First-principles data

r²SCAN with a full core hole run on amorphous In-Ga-O with In:Ga = 1:2, O atom (neighbours Ga at 1.83 Å (which has 5 O), Ga at 1.90 Å (5 O), In at 2.23 Å (6 O)), defect-free, quenched sample 8, 1 eV broadening, energy scale calibrated to ZnO's measured peak (remark: such values missed their lab check; a learned potential made the glass) finished: O K-edge absorption onset at a cross section of 0.25 Mb = 532.55 eV, normalized first moment of the O K-edge XAS spectrum over 528–548 eV = 538.68 eV, energy position of peak 1 of 3 in the O K-edge X-ray absorption near-edge structure = 534.3 eV, energy of the 2nd of 3 maxima in the oxygen K-edge X-ray absorption spectrum = 536.6 eV, O K-edge absorption peak energy (3rd of 3 peaks) = 539.3 eV
r²SCAN with half a core hole run on amorphous phase of InGaZnO4 (270 K/ps quench), O atom (neighbours Ga at 1.88 Å (which has 5 O), In at 2.01 Å (5 O), In at 2.09 Å (6 O)), defect-free, quenched sample 8, rearranged to a lower form, 1 eV broadening, energy scale calibrated to ZnO's measured peak (remark: such values missed their lab check; a learned potential made the glass) finished: O K-edge absorption onset at a cross section of 0.25 Mb = 531.11 eV, normalized first moment of the O K-edge XAS spectrum over 528–548 eV = 538.99 eV, energy position of peak 1 of 5 in the O K-edge X-ray absorption near-edge structure = 532.4 eV, energy of the 2nd of 5 maxima in the oxygen K-edge X-ray absorption spectrum = 535.0 eV, O K-edge absorption peak energy (3rd of 5 peaks) = 538.8 eV, energy of the 4th of 5 peaks in the oxygen K-edge X-ray absorption spectrum = 540.5 eV
r²SCAN with half a core hole run on amorphous In-Zn-O with In:Zn = 1:2, O atom (neighbours Zn at 1.91 Å (which has 4 O), Zn at 1.93 Å (4 O), In at 2.15 Å (5 O); 3.14 Å from the defect) at an O vacancy (charge +2; the missing O was bonded to 1 In and 3 Zn; nearest metals Zn at 2.5 Å, In at 2.8 Å, Zn at 2.9 Å, Zn at 3.0 Å and Zn at 3.1 Å), 1 eV broadening, energy scale calibrated to ZnO's measured peak (remark: such values missed their lab check; a learned potential made the glass) finished: O K-edge absorption onset at a cross section of 0.25 Mb = 530.78 eV, normalized first moment of the O K-edge XAS spectrum over 528–548 eV = 538.73 eV, energy position of peak 1 of 5 in the O K-edge X-ray absorption near-edge structure = 533.9 eV, energy of the 2nd of 5 maxima in the oxygen K-edge X-ray absorption spectrum = 535.7 eV, O K-edge absorption peak energy (3rd of 5 peaks) = 537.4 eV, energy of the 4th of 5 peaks in the oxygen K-edge X-ray absorption spectrum = 539.5 eV
r²SCAN with a full core hole run on amorphous In-Ga oxide (In:Ga = 1:5), O atom (neighbours Ga at 1.89 Å (which has 4 O), Ga at 1.92 Å (4 O), Ga at 1.94 Å (4 O)), defect-free, quenched sample 4, 1 eV broadening, energy scale calibrated to ZnO's measured peak (remark: such values missed their lab check; a learned potential made the glass) finished: O K-edge absorption onset at a cross section of 0.25 Mb = 533.24 eV, normalized first moment of the O K-edge XAS spectrum over 528–548 eV = 538.74 eV, energy position of peak 1 of 3 in the O K-edge X-ray absorption near-edge structure = 534.6 eV, energy of the 2nd of 3 maxima in the oxygen K-edge X-ray absorption spectrum = 538.8 eV, O K-edge absorption peak energy (3rd of 3 peaks) = 546.9 eV
r²SCAN with half a core hole run on amorphous In-Ga-Zn oxide (In:Ga:Zn = 3:2:1), O atom (of a hydroxyl; neighbours Ga at 1.86 Å (which has 4 O), In at 2.19 Å (6 O); H at 0.995 Å; 1.0 Å from the defect) at interstitial H (charge +1; as a hydroxyl; nearest metals Ga at 2.5 Å, In at 2.7 Å, Zn at 2.8 Å, Ga at 3.1 Å and In at 3.1 Å), 1 eV broadening, energy scale calibrated to ZnO's measured peak (remark: such values missed their lab check; a learned potential made the glass; includes a lasting rearrangement of the glass) finished: O K-edge absorption onset at a cross section of 0.25 Mb = 533.85 eV, normalized first moment of the O K-edge XAS spectrum over 528–548 eV = 540.10 eV, energy position of peak 1 of 3 in the O K-edge X-ray absorption near-edge structure = 535.9 eV, energy of the 2nd of 3 maxima in the oxygen K-edge X-ray absorption spectrum = 538.9 eV, O K-edge absorption peak energy (3rd of 3 peaks) = 541.2 eV
r²SCAN with a full core hole run on non-crystalline In–Ga–Zn oxide with [In]:[Ga]:[Zn] = 5:1:6, O atom (neighbours In at 2.11 Å (which has 5 O), In at 2.17 Å (5 O), In at 2.20 Å (5 O)), defect-free, quenched sample 6, 1 eV broadening, energy scale calibrated to ZnO's measured peak (remark: such values missed their lab check; a learned potential made the glass) finished: O K-edge absorption onset at a cross section of 0.25 Mb = 531.17 eV, normalized first moment of the O K-edge XAS spectrum over 528–548 eV = 538.20 eV, energy position of peak 1 of 3 in the O K-edge X-ray absorption near-edge structure = 532.7 eV, energy of the 2nd of 3 maxima in the oxygen K-edge X-ray absorption spectrum = 537.1 eV, O K-edge absorption peak energy (3rd of 3 peaks) = 544.4 eV